## BiSbO3 (No. 33), uniaxial strain ε = -1.5% along [100]
HSE06 results
theoretical bandgap energy: 3.4 eV

## Cu3Au-type MnPt3
r2SCAN results
D(E) averaged from about 0.2 eV below to about 0.2 eV above EF: 0.705 states/eV per atom
average Fermi velocity: 4.783 10⁵ m/s
spin polarization near EF: 21.20 %
largest local spin magnetic moment μ_spin: 4.132 μ_B
experiment: ordered moment = 3.72 μB (for Mn, Mn site, incompletely ordered alloy, polarized neutron diffraction)

## Pb4Se2STe (No. 65)
PBEsol results
average volume per atom: 29 A^3/atom

## orthorhombic ZrMo2O8, +1.6% (001) biaxial strain
r²SCAN+D3(BJ)-ATM results
mean clamped-ion dielectric constant: 3.406
long-wavelength index of refraction (isotropic average): 1.845

## ZrTiNbGa (Cmm2)
PBEsol results
average volume per atom: 18 A^3/atom

## KLiBe2As2 (No. 164)
PET-OMAD-S+D3(BJ) (machine-learned potential) results
remark: doubtful: it relaxed to a cell whose proportions differ from the given one's by over 8%
average volume per atom: 16 A^3/atom

## W4SiC2P (No. 187), in the Nb4SiC2P lattice
AM05 results
D(E) averaged from about 0.2 eV below to about 0.2 eV above EF: 0.551 states/eV per atom

## Zr6Zn2P (No. 189)
r²SCAN+D3(BJ) results
E_f: -0.5 eV per atom

## V8Pd (No. 139), under 3 GPa pressure
HSE06 results
D(E) averaged from about 0.2 eV below to about 0.2 eV above EF: 0.712 states/eV per atom

## Hf2N2Se (No. 164)
QSGW results
theoretical lowest direct bandgap: 2.904 eV

## BiSb3S4Br4 (No. 1)
PET-OMAD-S+D3(BJ) (machine-learned potential) results
average volume per atom: 24 A^3/atom

## Sc2Se2S (No. 71)
r2SCAN results
length of lattice vector a: 3.732 Å
cell length b: 5.397 Å
cell length c: 11.52 Å
theoretical density: 4.007 g cm⁻³
⟨dNN⟩: 2.629 Å
mean interatomic distance between sulfur and its 4 nearest neighbouring atoms: 2.599 Å

## TiFeCoSi (No. 216)
r2SCAN results
E_f: -0.6 eV per atom

## K2SiCl6 (No. 225)
N12 results
remark: doubtful
harmonic average of the effective mass of holes over crystal directions: 1.698 mₑ

## LiCd2GaTe4 (No. 121)
PBEsol results
bulk elastic modulus: 34 GPa

## CaMgRh2Ge2 (P-3m1)
r2SCAN results
length of lattice vector a: 4.264 Å
cell length c: 6.943 Å
theoretical density: 6.311 g cm⁻³
⟨dNN⟩: 2.632 Å

## SrMo2Si2C (No. 123)
PBEsol results
E_f: -0.3 eV per atom

## Ca2RhPt3 (No. 166)
rev-vdW-DF2 results
average volume per atom: 18 A^3/atom

## Zn2Al (Cmmm)
LDA (VWN) results
D(E) averaged from about 0.2 eV below to about 0.2 eV above EF: 0.293 states/eV per atom

## MgZn5S2Te4 (P3m1)
PBEsol results
bulk elastic modulus: 52 GPa

## LiYTe2 (R-3m)
PBEsol results
average volume per atom: 27 A^3/atom

## NiSe2 (No. 164)
HSE06+D3(BJ) results
D(E) averaged from about 0.4 eV below to about 0.4 eV above EF: 0.331 states/eV per atom

## Ga3BN2As2 (Cm)
PBEsol results
D(E) averaged from about 0.2 eV below to about 0.2 eV above EF: 0.085 states/eV per atom
modulus of rigidity (Hill average): 66.82 GPa
VRH-averaged elastic modulus E: 168.7 GPa
Hill-averaged Poisson ratio: 0.262
polycrystalline P-wave velocity: 6.033 km s⁻¹
polycrystalline shear wave velocity: 3.426 km s⁻¹

## Li3TaTe4 (No. 215)
PBEsol results
c44: 1.31 GPa
Hill-averaged Poisson ratio: 0.316